First-principles data

monoclinic Pb₄Sn₄Se₂Te₅S (C2/m, No. 12) was studied in LDA (remark: doubtful: it includes the strain energy of another functional's geometry), where its mixing energy relative to Pb₂Sn₂SeTe₃ and Pb₂Sn₂SeS₃ in the Cmmm structure equals 7.255 meV/atom.
monoclinic Pb₄Sn₄Se₂Te₃S₃ (C2/m, No. 12) was studied in LDA (remark: doubtful: it includes the strain energy of another functional's geometry), where its mixing energy relative to Pb₂Sn₂SeTe₃ and Pb₂Sn₂SeS₃ in the Cmmm structure equals 23.09 meV/atom.